{"compound": "InGaZnO4 (amorphous)", "system": "O atom (bonded to 3 In and 1 Ga at 1.90 to 2.37 Å), undefected host, quenched structure no. 3", "method": "LAK on r2SCAN geometries", "remark": "such values missed their lab check; a learned potential made the glass; the sign means little, as η is near 1", "¹⁷O quadrupolar coupling constant C_Q [MHz]": 2.55}
{"compound": "Ga2O3 (amorphous)", "system": "O atom (bonded to 3 Ga; 3.22 Å from the defect) at an O vacancy (charge +2; the missing O was bonded to 3 Ga; nearest metals Ga at 1.9 Å, Ga at 2.0 Å, Ga at 2.1 Å, Ga at 2.7 Å and Ga at 2.9 Å)", "method": "r²SCAN", "remark": "such values missed their lab check; a learned potential made the glass; the sign means little, as η is near 1", "¹⁷O quadrupolar coupling constant C_Q [MHz]": 4.88, "quadrupolar asymmetry parameter ηQ": 0.92}